First-principles data

According to r²SCAN+rVV10 on r²SCAN geometries, the recoil ejection of SiF3 from the surface of HF-modified (5.5 nm⁻²) reconstructed a-SiO2 surface with OH (outward momentum normal to the surface imparted to the entire SiF3 moiety, attached via 2 Si–O bonds with its Si lying 1.77 Å beneath the topmost atom, 1.45 nm² simulation cell, 0 K) (remark: not checked against measurements; a learned potential made the glass) has a ΔE for removal of neutral SiF3 to infinity (all atoms frozen) of 10.36 eV.
According to ωB97M-V/C-PCM//B3LYP-D4, the aqueous cleavage of the Ge-Ge bond of GeH2-Ge on an edge of a ten-atom cage cut from germanium and capped with H, as on a (100) face (a cluster model of germanium) by HF2⁻ (direct mechanism with no adduct intermediate, 3 additional explicit waters, etchant concentration 1 mol/L) (remark: this method missed its lab check; the change with temperature is unreliable; rough, as its top isn't a saddle; ωB97M-V's barriers for Ge and SiGe are far above those from measured etch rates) has a lg(k/s⁻¹) per bond from Eyring theory at 80 °C and c(etchant) = 1 mol/L of -9.3.